Simulation summary

According to DD-PBE0 on HSE06 geometries, a defect pair of a Sn-for-Ga substitution and an interstitial H atom in ZB gallium(III) arsenide (charge +1, spin 1/2, about C3v symmetry, nucleus: Sn with 4 As at 2.60 to 2.95 Å, part of the defect and with the most spin) (remark: this charge is never the stable one) has a local spin population from Voronoi analysis of 0.293 electrons.

At the HSE level, Hf on La's site next to Hf on La's site in hexagonal La2O3 (P-3m1) (charge +1, spin 1/2, about C1 symmetry, nucleus: La with 7 O at 2.39 to 2.63 Å, 4.01 Å from the atom with the most spin) (remark: this charge is never the stable one) shows a local spin population from Voronoi analysis of 0.005 electrons, a d-orbital spin population in the atom's PAW sphere of 0.003 electrons and a f-orbital spin population in the atom's PAW sphere of 0.001 electrons.

At the r²SCAN on HSE06 geometries level, a S-for-O substitution in monoclinic zirconium oxide (P21/c, No. 14) (charge -1, spin 1/2, on the O site with 3 Zr at a mean 2.09 Å, about C1 symmetry, nucleus: Zr with 7 O at 2.03 to 2.32 Å, 4.0 Å from the atom with the most spin) shows a local spin population from Voronoi analysis of 0.032 electrons.

According to HSE, a defect pair of a Si-for-Hf substitution and an interstitial N atom in m-hafnium dioxide (charge +2, spin 1/2, about C1 symmetry, nucleus: Hf with 7 O at 1.99 to 2.26 Å, 3.2 Å from the atom with the most spin) has a local spin population from Voronoi analysis of 0.003 electrons and a d-orbital spin population in the atom's PAW sphere of 0.001 electrons.

According to r²SCAN on HSE06 geometries, a defect pair of a Si-for-Al substitution and an Y-for-Al substitution in wurtzite aluminium nitride (charge 0, spin 1/2, about C1 symmetry, nucleus: Y with 5 N at 2.15 to 2.92 Å, part of the defect, 2.96 Å from the atom with the most spin) has a local spin population from Voronoi analysis of 0.181 electrons.

According to PBEsol on HSE06 geometries, Bi on Si's site next to Se on Si's site in diamond cubic Si (Fd-3m) (charge 0, spin 1/2, about C3v symmetry, nucleus: Si with 4 Si at 2.36 Å, 3.66 Å from the atom with the most spin, mean of 6 alike) (remark: probably depends on the cell's size) has a local spin population from Voronoi analysis of 0.012 electrons.

According to r²SCAN on HSE06 geometries, a defect pair of a Cd-for-Ga substitution and a Si-for-Ga substitution in alpha-gallium(III) nitride (charge +1, spin 1/2, about C1 symmetry, nucleus: Cd with 4 N at 2.13 to 2.27 Å, part of the defect, 2.27 Å from the atom with the most spin) has a local spin population from Voronoi analysis of 0.036 electrons.

At the HSE level, a defect pair of N at a substitutional site and Si at a substitutional site in α-germanium (at the measured lattice, charge 0, spin 1/2, about Cs symmetry, nucleus: Ge with 4 Ge at 2.44 to 2.45 Å, 2.44 Å from the atom with the most spin) shows a local spin population from Voronoi analysis of 0.042 electrons, an atomic s spin population ρs (PAW sphere) of 0.001 electrons, a p-orbital spin population in the atom's PAW sphere of 0.011 electrons and a d-orbital spin population in the atom's PAW sphere of 0.004 electrons.

At the HSE level, a Ti-for-Ga substitution in cubic gallium(III) phosphide (charge -1, spin 1, about Td symmetry, nucleus: P with 3 Ga at 2.33 Å and 1 Ti at 2.45 Å, 2.45 Å from the atom with the most spin, mean of 4 alike) shows a local spin population from Voronoi analysis of 0.025 electrons, an atomic s spin population ρs (PAW sphere) of -0.005 electrons, a p-orbital spin population in the atom's PAW sphere of -0.022 electrons and a d-orbital spin population in the atom's PAW sphere of 0.012 electrons.

At the DD-PBE0 on HSE06 geometries level, Mg on Al's site next to Zn on Al's site in alpha-Al2O3 (R-3c) (charge 0, spin 1, about C1 symmetry, nucleus: Zn with 6 O at 1.92 to 2.24 Å, part of the defect, 2.24 Å from the atom with the most spin) shows a local spin population from Voronoi analysis of 0.126 electrons.

According to DD-PBE0 on HSE06 geometries, a defect pair of a vanadium-for-Si substitution and an interstitial H atom in 4H-carborundum (4H polytype, charge -2, spin 1, on the quasi-cubic site of Si, about Cs symmetry, nucleus: Si with 4 C at 1.83 to 1.90 Å, 3.16 Å from the atom with the most spin, mean of 3 alike) has a local spin population from Voronoi analysis of 0.009 electrons.

According to r²SCAN on HSE06 geometries, a defect pair of a F-for-O substitution and a S-for-O substitution in α-quartz silicon dioxide (charge 0, spin 1/2, about C1 symmetry, nucleus: Si with 2 O at 1.62 to 1.64 Å and 1 S at 2.11 Å, with the most spin) (remark: this charge is never the stable one) has a local spin population from Voronoi analysis of 0.592 electrons.

At the PBEsol on HSE06 geometries level, Mo on Ti's site in rutile TiO2 (P42/mnm) (charge +1, spin 1/2, about Cs symmetry, nucleus: Ti with 6 O at 1.91 to 2.02 Å, 2.99 Å from the atom with the most spin, mean of 2 alike) (remark: its structure isn't quite that of the measured centre) shows a local spin population from Voronoi analysis of 0.033 electrons.

At the DD-PBE0 on HSE06 geometries level, F on O's site next to Sc on Mg's site in MgO (Fm-3m) (charge +1, spin 1/2, about C2v symmetry, nucleus: Sc with 5 O at 2.12 to 2.20 Å and 1 F at 2.26 Å, part of the defect and with the most spin) shows a local spin population from Voronoi analysis of 0.765 electrons.

According to PBEsol on HSE06 geometries, a defect pair of a C-for-P substitution and a C-for-P substitution in ZB indium(III) phosphide (charge +1, spin 1/2, about Cs symmetry, nucleus: In with 3 P at 2.56 to 2.63 Å and 1 In at 3.08 Å, 4.02 Å from the atom with the most spin) (remark: this charge is never the stable one) has a local spin population from Voronoi analysis of 0.059 electrons.

At the PBEsol on HSE06 geometries level, a defect pair of a Ti-for-Hf substitution and an interstitial H atom in hafnium zirconate (HfZrO4) (Pc, No. 7) (polar orthorhombic phase, Hf and Zr in alternate (001) planes, charge -2, spin 1/2, about C1 symmetry, nucleus: Zr with 7 O at 2.05 to 2.25 Å, 3.42 Å from the atom with the most spin) shows a local spin population from Voronoi analysis of 0.008 electrons.

According to DD-PBE0 on HSE06 geometries, a vanadium-for-Zn substitution in wurtzite zinc(II) oxide (P63mc, No. 186) (charge +1, spin 1, about C3v symmetry, nucleus: V with 4 O at 1.91 to 1.92 Å, part of the defect and with the most spin) has a local spin population from Voronoi analysis of 1.844 electrons.

According to HSE, a defect pair of an Al-for-Si substitution and a B-for-Si substitution in hafnon (hafnium orthosilicate) (charge -1, spin 1/2, about Cs symmetry, nucleus: Si with 4 O at 1.63 to 1.64 Å, 4.15 Å from the atom with the most spin) has a local spin population from Voronoi analysis of 0.000 electrons.

According to PBEsol on HSE06 geometries, a Zn-for-Si substitution in zinc-blende SiGe (an ordered alloy, charge 0, spin 1, about C3v symmetry, nucleus: Si with 4 Ge at 2.37 to 2.41 Å, 2.37 Å from the atom with the most spin, mean of 3 alike) (remark: probably depends on the cell's size) has a local spin population from Voronoi analysis of 0.013 electrons.

At the HSE level, a W-for-Ga substitution in monoclinic gallia (charge +1, spin 1, on the Ga site with 6 O at a mean 2.00 Å, about C1 symmetry, nucleus: W with 6 O at 1.95 to 2.11 Å, part of the defect and with the most spin) shows a local spin population from Voronoi analysis of 1.524 electrons, an atomic s spin population ρs (PAW sphere) of 0.091 electrons, a p-orbital spin population in the atom's PAW sphere of 0.004 electrons, a d-orbital spin population in the atom's PAW sphere of 1.475 electrons and a f-orbital spin population in the atom's PAW sphere of 0.001 electrons.

According to r²SCAN on HSE06 geometries, a Ni-for-Y substitution in cubic yttrium(III) oxide (charge -2, spin 1/2, on the Y site with 6 O at a mean 2.28 Å, about C1 symmetry, nucleus: Y with 6 O at 2.22 to 2.33 Å, 3.24 Å from the atom with the most spin) has a local spin population from Voronoi analysis of -0.015 electrons.

According to PBEsol on HSE06 geometries, a vanadium-for-Si substitution in beta-trisilicon tetranitride (charge 0, spin 1/2, about Cs symmetry, nucleus: Si with 4 N at 1.71 to 1.74 Å, 3.01 Å from the atom with the most spin) has a local spin population from Voronoi analysis of 0.007 electrons.

According to DD-PBE0 on HSE06 geometries, a defect pair of Al at a substitutional site and Sn at a substitutional site in diamond (carbon) (charge 0, spin 1/2, about Cs symmetry, nucleus: Sn with 6 C at 1.95 to 2.42 Å and 1 Al at 2.32 Å, part of the defect, 2.13 Å from the atom with the most spin) has a local spin population from Voronoi analysis of 0.020 electrons.

According to PBEsol on HSE06 geometries, Tc on Ga's site in InGaZnO4 (P2/m) (Ga and Zn ordered in rows, charge +1, spin 3/2, about Cs symmetry, nucleus: In with 6 O at 2.13 to 2.23 Å, 3.66 Å from the atom with the most spin, mean of 2 alike) has a local spin population from Voronoi analysis of 0.007 electrons.